DFT results

formula; symmetry; case; theory; remark; me* [m₀]
Ba2SrTi3O9; #65; -; AM05; -; 0.55
HfPtS4; #10; -2.4% biaxial strain in the (100) plane; rev-vdW-DF2; -; 0.42
SnSi5; #44; at 1.5 GPa; revTPSS; doubtful: the gap is so narrow that the bands may be inverted; 0.26
Li2Co3NbO8; #186; -1.2% uniaxial strain along [11-20]; PBE; doubtful; 4.41